Computed values

Ir6Zn5Sn (Immm) was studied in r²SCAN, where its Vzz at the Sn nucleus equals 0.51 ×10²¹ V/m² and its EFG asymmetry parameter η at the Sn site equals 0.44.

TlBiF4 (P2_1/m, #11) was studied in r²SCAN, where its Vzz at the Tl nucleus equals -9.71 ×10²¹ V/m², its EFG asymmetry parameter η at the Tl site equals 0.07, its Vzz at the Bi nucleus equals 7.92 ×10²¹ V/m², its EFG asymmetry parameter η at the Bi site equals 0.78, its size of the Bi NMR quadrupolar coupling CQ equals 80.8 MHz and its highest-frequency Bi NQR line equals 12.8 MHz.

C30H28N6NiO4S2 (P-1, #2) was studied in r²SCAN+rVV10, where its Vzz at the Ni nucleus equals -17.0 ×10²¹ V/m², its EFG asymmetry parameter η at the Ni site equals 0.50, its size of the Ni NMR quadrupolar coupling CQ equals 66.6 MHz, its highest-frequency Ni NQR line equals 34.6 MHz, its Vzz at the S nucleus equals 18.4 ×10²¹ V/m² and its EFG asymmetry parameter η at the S site equals 0.37.

Ba2Ag12Sb7 (P-3) was studied in r²SCAN, where its Vzz at the Ba nucleus equals -2.71 ×10²¹ V/m², its EFG asymmetry parameter η at the Ba site equals 0.00, its size of the Ba NMR quadrupolar coupling CQ equals 15.5 MHz and its highest-frequency Ba NQR line equals 7.74 MHz.

Within r²SCAN, Y3ZnN (Pm-3m, #221) is found to have a Vzz at the Y nucleus of -15.1 ×10²¹ V/m², an EFG asymmetry parameter η at the Y site of 0.00, a Vzz at the Zn nucleus of 0.00 ×10²¹ V/m² and a Vzz at the N nucleus of 0.00 ×10²¹ V/m².

Within r²SCAN, CaNi5Al7 (Imm2, #44) is found to have a Vzz at the Ca nucleus of -0.53 ×10²¹ V/m², an EFG asymmetry parameter η at the Ca site of 0.94, a size of the Ca NMR quadrupolar coupling CQ of 0.521 MHz and a highest-frequency Ca NQR line of 0.101 MHz.

Within r²SCAN+rVV10, CaHf3TiSe8 (R-3m, #166) is found to have a Vzz at the Ca nucleus of -0.47 ×10²¹ V/m², an EFG asymmetry parameter η at the Ca site of 0.18, a size of the Ca NMR quadrupolar coupling CQ of 0.467 MHz, a highest-frequency Ca NQR line of 0.100 MHz, a Vzz at the Hf nucleus of -6.36 ×10²¹ V/m² and an EFG asymmetry parameter η at the Hf site of 0.02.

Within r²SCAN+rVV10, CsTmS2 (R-3m) is found to have a Vzz at the Cs nucleus of -19.2 ×10²¹ V/m², an EFG asymmetry parameter η at the Cs site of 0.00, a size of the Cs NMR quadrupolar coupling CQ of 1.59 MHz, a highest-frequency Cs NQR line of 0.341 MHz, a Vzz at the S nucleus of -0.37 ×10²¹ V/m² and an EFG asymmetry parameter η at the S site of 0.00.

ordered Cs0.75Rb0.25Cl (Cmmm, #65) was studied in r²SCAN+rVV10, where its Vzz at the Rb nucleus equals 0.61 ×10²¹ V/m², its EFG asymmetry parameter η at the Rb site equals 0.75, its size of the Rb NMR quadrupolar coupling CQ equals 1.96 MHz and its highest-frequency Rb NQR line equals 1.07 MHz.

Within r²SCAN, Y2Au3InAl4 (P-4m2, #115) is found to have a Vzz at the Y nucleus of 5.17 ×10²¹ V/m², an EFG asymmetry parameter η at the Y site of 0.09, a Vzz at the In nucleus of -10.3 ×10²¹ V/m², an EFG asymmetry parameter η at the In site of 0.00, a size of the In NMR quadrupolar coupling CQ of 193 MHz and a highest-frequency In NQR line of 32.2 MHz.

C12H11ClN2O (P2_1, #4) was studied in r²SCAN+rVV10, where its Vzz at the O nucleus equals -12.9 ×10²¹ V/m², its EFG asymmetry parameter η at the O site equals 0.79, its size of the O NMR quadrupolar coupling CQ equals 7.99 MHz, its highest-frequency O NQR line equals 2.19 MHz, its Vzz at the Cl nucleus equals 34.7 ×10²¹ V/m² and its EFG asymmetry parameter η at the Cl site equals 0.17.

Within r²SCAN, Ba2Ni5Zn12 (R-3m, #166) is found to have a Vzz at the Ba nucleus of 13.5 ×10²¹ V/m², an EFG asymmetry parameter η at the Ba site of 0.00, a size of the Ba NMR quadrupolar coupling CQ of 77.2 MHz and a highest-frequency Ba NQR line of 38.6 MHz.

Within r²SCAN+rVV10, SrAgCl4 (Pmmn, #59) is found to have a Vzz at the Ag nucleus of 12.6 ×10²¹ V/m², an EFG asymmetry parameter η at the Ag site of 0.21, a Vzz at the Sr nucleus of 1.53 ×10²¹ V/m², an EFG asymmetry parameter η at the Sr site of 0.34, a size of the Sr NMR quadrupolar coupling CQ of 11.2 MHz and a highest-frequency Sr NQR line of 1.86 MHz.

Y3Ni3In (Cmcm, #63) was studied in r²SCAN, where its Vzz at the In nucleus equals 9.42 ×10²¹ V/m², its EFG asymmetry parameter η at the In site equals 0.31, its size of the In NMR quadrupolar coupling CQ equals 176 MHz and its highest-frequency In NQR line equals 29.1 MHz.

Within r²SCAN+rVV10, SbAt3Cl8 (P-1, #2) is found to have a Vzz at the Sb nucleus of 11.5 ×10²¹ V/m², an EFG asymmetry parameter η at the Sb site of 0.38, a size of the Sb NMR quadrupolar coupling CQ of 151 MHz and a highest-frequency Sb NQR line of 44.2 MHz.

Within r²SCAN+rVV10, RaUS3 (Pnma) is found to have a Vzz at the Ra nucleus of -8.40 ×10²¹ V/m² and an EFG asymmetry parameter η at the Ra site of 0.85.

RbTlF4 (Pbcm, #57) was studied in r²SCAN, where its Vzz at the Rb nucleus equals 2.90 ×10²¹ V/m², its EFG asymmetry parameter η at the Rb site equals 0.47, its size of the Rb NMR quadrupolar coupling CQ equals 9.36 MHz, its highest-frequency Rb NQR line equals 4.85 MHz, its Vzz at the Tl nucleus equals -27.5 ×10²¹ V/m² and its EFG asymmetry parameter η at the Tl site equals 0.14.

Mg4ZnGa2 (Cmcm, #63) was studied in r²SCAN, where its Vzz at the Zn nucleus equals 4.14 ×10²¹ V/m², its EFG asymmetry parameter η at the Zn site equals 0.79, its size of the Zn NMR quadrupolar coupling CQ equals 12.2 MHz, its highest-frequency Zn NQR line equals 3.34 MHz, its Vzz at the Ga nucleus equals -0.83 ×10²¹ V/m² and its EFG asymmetry parameter η at the Ga site equals 0.17.

Within r²SCAN+U, FeNbMoO6 (P4_2nm, #102) is found to have a Vzz at the Mo nucleus of -0.82 ×10²¹ V/m², an EFG asymmetry parameter η at the Mo site of 0.53, a size of the Mo NMR quadrupolar coupling CQ of 0.434 MHz and a highest-frequency Mo NQR line of 0.124 MHz.

Within r²SCAN+rVV10, rhombohedral BS is found to have a Vzz at the B nucleus of -1.93 ×10²¹ V/m², an EFG asymmetry parameter η at the B site of 0.00, a size of the B NMR quadrupolar coupling CQ of 1.89 MHz, a highest-frequency B NQR line of 0.947 MHz, a Vzz at the S nucleus of -11.6 ×10²¹ V/m² and an EFG asymmetry parameter η at the S site of 0.00.

Within r²SCAN+rVV10, Cs3KCu2P2 (Pm, #6) is found to have a Vzz at the K nucleus of 0.62 ×10²¹ V/m², an EFG asymmetry parameter η at the K site of 0.26, a size of the K NMR quadrupolar coupling CQ of 0.908 MHz, a highest-frequency K NQR line of 0.459 MHz, a Vzz at the Cu nucleus of -10.8 ×10²¹ V/m² and an EFG asymmetry parameter η at the Cu site of 0.10.

Within r²SCAN+U, CuMg14FeO16 (P4/mmm) is found to have a Vzz at the Cu nucleus of 17.1 ×10²¹ V/m², an EFG asymmetry parameter η at the Cu site of 0.00, a size of the Cu NMR quadrupolar coupling CQ of 91.2 MHz, a highest-frequency Cu NQR line of 45.6 MHz, a Vzz at the Fe nucleus of 13.3 ×10²¹ V/m² and an EFG asymmetry parameter η at the Fe site of 0.06.

Within r²SCAN, BiPO4 (I41/amd) is found to have a Vzz at the O nucleus of 9.51 ×10²¹ V/m², an EFG asymmetry parameter η at the O site of 0.37, a size of the O NMR quadrupolar coupling CQ of 5.89 MHz and a highest-frequency O NQR line of 1.72 MHz.

C4H15N5O5S (P-1, #2) was studied in r²SCAN+rVV10, where its Vzz at the S nucleus equals 0.47 ×10²¹ V/m², its EFG asymmetry parameter η at the S site equals 0.27, its size of the S NMR quadrupolar coupling CQ equals 0.784 MHz and its highest-frequency S NQR line equals 0.397 MHz.